First-principles data

LiSrAuS2 (space group P2/c)
functional: r²SCAN
energy separation between the two highest valence bands: 0.23 eV

Mg7In4Sn (space group P-3m1)
functional: r²SCAN
density of electronic states at εF: 0.39 per eV per atom

Bi2MgSnO6 (space group R3)
functional: r²SCAN
ab-plane hole mass: 3.2 m_e
hole effective mass along c: 3.5 m_e

LiScPuCl6 (space group P-31c)
functional: r2SCAN+rVV10
Sc-projected spin moment magnitude from a calculation with spin-orbit coupling: 0.26 Bohr magnetons
Pu-projected spin moment magnitude from a calculation with spin-orbit coupling: 5.08 Bohr magnetons
net spin moment with SOC: 5.86 μB per formula unit